DFT results

We ran transition-state theory on rev-vdW-DF2//r2SCAN+rVV10 on the reaction MoCl5 → MoCl4* + Cl* at a full inhibitor layer of butylphosphonic acid (bound by BuPO3H2 + OH* → PC4H10O3* + H2O; 1.4 per nm²) on amorphous WO₃ with 4.1 OH/nm² (model of the native oxide on W) (supercell area 1.46 nm², p_gas = 10 Pa) (remark: not checked against measurements; from a constrained structure, not a true saddle; in the adsorbed product the ligand only bridges to the surface; one patch of a glass that a learned potential made; the product can fall back, so it assumes a further step that takes 1 s; with estimated vibrations) and found that its lg(r_net / s⁻¹) per site, competing pathways excluded, T = 250 °C is -10.0, its lg(r_net / s⁻¹) per site, competing pathways excluded, T = 400 °C is -10.8 and its lg(r_net / s⁻¹) per site, competing pathways excluded, T = 550 °C is -11.3.
When (Zn, Si)-codoped w-GaN with Zn on 4.17% and Si on 4.17% of cation sites (no applied stress, one SQS realization with cell contents Ga₄₄Zn₂Si₂N₄₈) is calculated with DFT (PBEsol) (remark: not checked against measurements), the static dielectric constant in the c-plane, strain-clamped is 10.20 and the κ33 (static, fixed strain) is 11.26.
When gaseous SeBr(NH2) (name: amidobromoselenium) is calculated with PBE0-D3(BJ)//ωB97X-D3(BJ) (remark: not checked against measurements), the vertical IP is 8.82 eV, the IE_ad is 8.51 eV, the vertical EA is 0.26 eV, the AEA to a weakly bound anionic complex of fragments is 1.81 eV and the VDE of the anionic complex of weakly interacting fragments is 3.77 eV.
When the SiCl₃(CH₂CH₂CH₃)···Si(O)(OSiH₃)₃ reactant complex on the gas-phase pathway to SiCl₃(CHCH₂CH₃) + Si(OH)(OSiH₃)₃ (doublet; second reactant: a molecular model of a non-bridging oxygen, which is an Si-O radical; surface modeled: silica) is calculated with ωB97M-V//ωB97X-D3(BJ) (remark: not checked against measurements), the H(298 K) − ΣH(free reactants, 298 K) is -26.8 kJ/mol.
We ran PBEsol ΔSCF on r2SCAN+rVV10 geometries on a surface Ge atom (bonded to 3 Ge, and to B of the adsorbate; 0.3 Å below the adsorbate-free surface's top heavy atom) beside reacted B2H6 (rearranged) on bare (100)-oriented germanium surface with asymmetric dimers in a primitive (2×2) pattern (adsorbate coverage of 0.78 per nm²) (remark: its lab check passed, but had no case like this; a 3p hole stands in for the 3d one; other products may be lower) and found that its Ge 3d5/2 binding energy (referenced to the vacuum level of the adsorbate-free surface, calibrated to one measured line) is 33.63 eV and its Ge 3d5/2 BE shift from the substrate signal is -0.19 eV.
When the 18 Ga atoms in amorphous indium-gallium oxide (3:1 In:Ga) (no defects, quench #4) is calculated with r2SCAN meta-GGA (remark: such values missed their lab check; a learned potential made the glass), the mean absolute C_Q(⁷¹Ga) (all sites) is 15.2 MHz, the ⁷¹Ga QCC C_Q (mean magnitude over the 10 atoms with oxygen coordination number 4) is 15.2 MHz and the ⁷¹Ga QCC C_Q (mean magnitude over the 7 atoms with oxygen coordination number 5) is 16.3 MHz.
When Ru growth on Ru(101̄5) by thermal ALD with alternating pulses of Ru(acac)2(CO)₂ and O₂ (doses: 10 Pa for 2 s then 100 Pa for 10 s, with 5 s purges, acac: acetylacetonate) is calculated with a mean-field microkinetic model on rev-vdW-DF2 (worse than guessing on published processes) (remark: this model missed its lab check; every site acts as a step edge in the model; the precursor already loosens a ligand as it lands; the model has no sink for the precursor's carbon, so any that stays limits growth; saturation is unsure, as dense layers rebuild the surface; self-limited growth, with solid RuO2 favoured), the net Ru growth per cycle at 100 °C is 0.84 atoms/nm².
When a freestanding HfO₂ membrane with (001) faces and 3 cation layers, derived from the polar oIII polymorph (Pca2_1) (polar axis [001], adsorbed species: OH⁻ (positive face) and H⁺ (negative face), 1 each per 26 Å²) is calculated with one-shot HSE06 on r2SCAN+rVV10 orbitals and geometries (remark: not checked against measurements; sensitive to the arrangement of H; the k-mesh can miss a band edge), the ionization energy I at the face with positive polarization charge is 6.95 eV, the ionization potential of the negatively polarized surface is 7.19 eV, the electron affinity χ of the positively poled surface is 2.03 eV, the depth of the conduction band minimum below the vacuum level of the negative polar face is 2.27 eV and the calculated band gap (counting any surface states) is 4.92 eV.
When the removal of one surface atom as H2O(g) on hydroxylated α-Al₂O₃(0001) with 15.3 × 10¹⁴ bridging OH cm⁻² and 0.7 × 10¹⁴ adsorbed HCl cm⁻² (1.37 nm^2 surface supercell) is calculated with rev-vdW-DF2//r2SCAN+rVV10 (remark: not checked against measurements; an upper bound), the energy of removal at the most favourable site found, using surface ligands where any are needed is 1.29 eV.
When CCCHO(ads) → CHCC(ads) + O(ads) on the Cu(111) surface is calculated with RPBE//rev-vdW-DF2, the activation barrier relative to the adsorbed reactant is 1.86 eV.
When nitrogen incorporated in place of oxygen in an amorphous oxide of In, Ga and Zn in the atomic ratio 4:1:1 (mean of the values at the individual sites) is calculated with HSE06 hybrid DFT (remark: a learned potential made the glass; not checked against measurements, and a related check on crystals missed; the sites that gave a value needn't be typical), the reaction energy ΔE for V_O (charge +2) + ½N₂ → filled site (charge -1) with EF at the conduction band minimum (negative if favourable) is 1.75 eV.
We ran r2SCAN meta-GGA on Co substituting for Si at the coincidence interface of B20 CoSi(001) with Ru(0001) (one antisite atom per 0.96 nm², matched at 5:15 surface cells, rotated by 11.6°, Ru strained by 2.5% and -1.4%) (remark: this method missed its lab check; an idealized interface, with no sites tried inside the Ru; the host has moments that may be an artifact; the interface was relaxed in a higher electronic state; the conductor would break within itself first) and found that its change in work of separation per antisite atom from the Rice–Wang model, antisite on the CoSi fracture surface, negative for embrittlement is 0.33 eV and its change in work of separation normalised per unit area, antisite on the CoSi fracture surface is 0.06 J/m^2.
We ran ωB97X-D3(BJ) on gaseous Be(OH)2⁺ (doublet, cation of: dihydroxoberyllium) and found that its zero-point energy EZP is 0.679 eV, its lowest vibrational frequency in the harmonic approximation is 137 cm-1 and its highest normal-mode frequency (harmonic) is 3995 cm-1.
We ran BEEF-vdW on rescaled rev-vdW-DF2 geometries on substitutional Mo at the Al site 4.4 Å below the Al/Ir-terminated IrAl(110) surface (remark: the same calculation in rev-vdW-DF2 missed its lab check on pure metals) and found that its substitutional energy of Mo at the Al site (μ_Mo and μ_Al from the pure solids) is 3.43 eV.
We ran r2SCAN+rVV10 on tetragonal (P42/nmc) HfO2 with Al on 6.25% of the cation sites and compensating vacancies on 1.56% of the O sites (clamped to the polar phase's (001) plane at 0% biaxial strain, in its own lowest orientation, one quasi-random Hf30Al2O63 cell) (remark: not checked against measurements; the tetragonal cell is distorted, and is tetragonal only on average) and found that its shortest pseudocubic lattice parameter is 4.998 Å, its middle pseudocubic lattice parameter is 5.053 Å and its maximum pseudocubic lattice parameter is 5.223 Å.
When an In atom (neighbours O at 2.00, 2.06, 2.07, 2.19 and 2.64 Å; nearest metal Ga at 3.27 Å; 4.62 Å from the defect) at an O vacancy holding two H (charge +1; as H2; the missing O was bonded to 1 In and 2 Ga; nearest metals Ga at 2.1 Å, In at 2.5 Å, Ga at 2.6 Å, Ga at 2.9 Å and Ga at 3.4 Å) in amorphous phase of In-Ga-Zn-O with 1:4:1 cation stoichiometry is calculated with r2SCAN meta-GGA (remark: a learned potential made the glass; this form is never the stable one in HSE06), the integrated s spin density within the atom's PAW sphere is 0.003 electrons, the p-orbital spin population in the atom's PAW sphere is 0.001 electrons and the d component of the site-projected spin magnetisation (PAW sphere) is 0.000 electrons.
We ran r2SCAN+rVV10 on Gd-doped m-HfO₂ (P21/c), 6.25 cat% Gd, with 1.56% compensating O vacancies (epitaxial constraint: polar phase (001), biaxial strain 0%, orientation of lowest energy for this phase, 1 SQS, Hf₃₀Gd₂O₆₃) (remark: not checked against measurements) and found that its εr^S (static, mean) is 17.1, its static εzz at fixed strain, z along the film normal, the long axis along z and the twofold axis normal to z is 14.7, its orientationally averaged ε∞ is 4.54, its smallest principal component of the clamped static dielectric tensor is 14.3, its ε2^S (static, ε1^S ≤ ε2^S ≤ ε3^S, principal values) is 18.2 and its largest principal low-frequency dielectric constant, clamped (fixed strain) is 18.7.
We ran CCSD(T)//ωB97X-D3(BJ) on the vapor-phase elimination of atomic O from P(O)H to give PH (remark: not checked against measurements) and found that its bond cleavage energy at 0 K is 5.80 eV.
When an O atom (neighbours Ga at 1.83 Å (which has 4 O), Zn at 1.95 Å (4 O), In at 2.10 Å (6 O); H at 2.20 Å; 2.2 Å from the defect) at interstitial H (charge 0; as H on metal; nearest metals Zn at 1.8 Å, Zn at 1.9 Å, Zn at 2.6 Å, Ga at 2.6 Å and Zn at 3.0 Å) in amorphous In-Ga-Zn oxide (In:Ga:Zn = 2:1:3) is calculated with HSE06 on r2SCAN geometries (remark: a learned potential made the glass; the structure isn't a minimum in HSE06; this form is never the stable one in HSE06), the isotropic ¹⁷O hyperfine constant a_iso is -21.4 MHz, the ¹⁷O hyperfine principal value (smallest in magnitude) is -4.3 MHz, the ¹⁷O hyperfine principal value (intermediate in magnitude) is -4.5 MHz and the largest-magnitude ¹⁷O A-tensor principal component is -55.3 MHz.
When a Cl_O center in α-BeO (q = +1, without phonon-carrier scattering, orientational average) is calculated with PBEsol (partly with r2SCAN force constants) + T-matrix and Boltzmann transport (remark: the same calculation in r2SCAN missed its lab check on dopants that give free carriers; the defect's scattering is probably a little low), the lattice thermal conductivity κL (300 K, 1e17 defects/cm³) is 371 W/mK, the lattice thermal conductivity (LTC) with 1 × 10^18 defects/cm^3 at T = 300 K is 367 W/mK, the lattice thermal conductivity at 300 K for a defect concentration of 1 × 10¹⁹ cm⁻³ is 334 W/mK, the κph (T = 300 K, N_def = 1 × 10²⁰ cm⁻³) is 203 W/mK and the κph (T = 300 K, n_def = 1 × 10²¹ cm⁻³) is 80.0 W/mK.
We ran RPBE//rev-vdW-DF2 on SiClI adsorbed on the Co/Si termination of CoSi(100) (remark: the same calculation in rev-vdW-DF2 missed its lab check) and found that its energy of formation from HCl(g), SiH₄(g), HI(g) and H₂(g) is -1.99 eV.
When an O atom (bonded to 2 In and 1 Zn at 1.93 to 2.18 Å) in InGaZnO₄ in a low-density amorphous state at 4.75 g/cm³ (no defects, quench #3) is calculated with r2SCAN with semicore states (remark: such values missed their lab check; a learned potential made the glass; the sign means little, as η is near 1), the ¹⁷O NMR quadrupolar coupling parameter C_Q is -4.19 MHz.
We ran optB86b-vdW on r2SCAN geometries on a neutral V_Zr center in zirconium boride ZrB₂ (P6/mmm) (chemical potentials bounded by the elemental phases or spontaneous vacancy formation, competing compounds not considered) (remark: not checked against measurements; may not be converged with the cell's size) and found that its defect formation energy (Zr-rich) is 5.39 eV and its defect formation energy (B-rich) is 2.24 eV.
We ran ωB97M-V/SMD//B3LYP-D4 with 12 explicit outer waters and a learned potential's vibrations on the aqueous conversion of [VO(C2O4)(OH)(H2O)2] (octahedral, singlet, ligand bound by 2 carboxyl O) to [VO2(C2HO4)(H2O)2] (octahedral, singlet, ligand bound by 2 carboxyl O, protonated at carboxyl O) (balanced by liquid water; ligand, in any protonation state: oxalate) (remark: not checked against measurements; unsure by about 10 kJ/mol) and found that its standard Gibbs energy change at 25 °C is 19.0 kJ/mol.